Simulation summary

1. KRbS(110) slab (Pnma, No. 62), d_slab = 10.6 Å: rVV10 (remark: doubtful: it includes the strain energy of another functional's geometry) surface energy γ 0.4 J/m2